DFT results

Pd$_{Ga}$ in hexagonal gallium(III) nitride (charge 0, spin 3/2, about C3v symmetry, nucleus: Ga with 4 N at 1.95 to 1.96 Å, 5.18 Å from the atom with the most spin) was studied in DD-PBE0 on HSE06 geometries (remark: the isotropic part lacks core polarization), where its isotropic hyperfine parameter a(⁶⁹Ga) equals -1.68 MHz and its ⁶⁹Ga anisotropic hyperfine parameter b (A∥ = a + 2b) equals 0.14 MHz. Within HSE06, Os on Ga's site in beta-Ga2O3 [C2/m] (charge +1, spin 1, on the Ga site with 6 O at a mean 2.00 Å, about Cs symmetry, nucleus: Ga with 4 O at 1.82 to 1.88 Å, 3.38 Å from the atom with the most spin, mean of 2 alike) (remark: the isotropic part lacks core polarization) is found to have an isotropic hyperfine parameter a(⁶⁹Ga) of 18.4 MHz and a ⁶⁹Ga anisotropic hyperfine parameter b (A∥ = a + 2b) of 1.76 MHz. A Tc-for-Ga substitution in indium gallium zinc oxide (InGaZnO4) [P2/m, #10] (Ga and Zn ordered in rows, charge +1, spin 3/2, about Cs symmetry, nucleus: Ga with 5 O at 1.86 to 2.21 Å, 3.41 Å from the atom with the most spin, mean of 2 alike) was studied in PBEsol on HSE06 geometries (remark: the isotropic part lacks core polarization), where its isotropic hyperfine parameter a(⁶⁹Ga) equals 67.8 MHz and its ⁶⁹Ga anisotropic hyperfine parameter b (A∥ = a + 2b) equals 1.82 MHz. Interstitial Co in zinc-blende GaAs [F-43m] (charge +1, spin 1, about Td symmetry, nucleus: Ga with 4 As at 2.41 to 2.49 Å and 1 Co at 2.57 Å, 2.57 Å from the atom with the most spin, mean of 4 alike) was studied in r2SCAN on HSE06 geometries (remark: the isotropic part lacks core polarization; in a test radical the isotropic part was over 25% off the all-electron value), where its isotropic hyperfine parameter a(⁶⁹Ga) equals -1.03 MHz and its ⁶⁹Ga anisotropic hyperfine parameter b (A∥ = a + 2b) equals -1.47 MHz. Within PBEsol on HSE06 geometries, a nearest-neighbor Te$_{P}$–V$_{P}$ pair in zinc-blende gallium(III) phosphide [F-43m, no. 216] (charge +1, spin 1/2, about C1 symmetry, nucleus: Ga with 2 P at 2.41 to 2.43 Å, 1 Ga at 2.70 Å and 1 Te at 2.89 Å, 3.46 Å from the atom with the most spin) (remark: this charge is never the stable one; the isotropic part lacks core polarization) is found to have an isotropic hyperfine parameter a(⁶⁹Ga) of 213 MHz and a ⁶⁹Ga anisotropic hyperfine parameter b (A∥ = a + 2b) of 14.9 MHz. A nearest-neighbor Al$_{Zr}$–Ga$_{Hf}$ pair in ordered Hf$_{0.5}$Zr$_{0.5}$O$_2$ [Pc, no. 7] (polar orthorhombic phase, Hf and Zr in alternate (001) planes, charge -1, spin 1/2, about C1 symmetry, nucleus: Ga with 5 O at 1.92 to 2.12 Å, part of the defect, 2.31 Å from the atom with the most spin) was studied in r2SCAN on HSE06 geometries (remark: this charge is never the stable one; the isotropic part lacks core polarization; in a test radical the isotropic part was over 25% off the all-electron value), where its isotropic hyperfine parameter a(⁶⁹Ga) equals -23.4 MHz and its ⁶⁹Ga anisotropic hyperfine parameter b (A∥ = a + 2b) equals -0.25 MHz. Al on In's site next to Ga on In's site in bixbyite In2O3 [Ia-3] (charge +1, spin 1/2, on the In site with 6 O at a mean 2.18 Å and the In site with 6 O at a mean 2.19 Å, about C1 symmetry, nucleus: Ga with 5 O at 1.91 to 2.06 Å, part of the defect, 2.71 Å from the atom with the most spin) was studied in PBEsol on HSE06 geometries (remark: the isotropic part lacks core polarization), where its isotropic hyperfine parameter a(⁶⁹Ga) equals -24.8 MHz and its ⁶⁹Ga anisotropic hyperfine parameter b (A∥ = a + 2b) equals -0.45 MHz.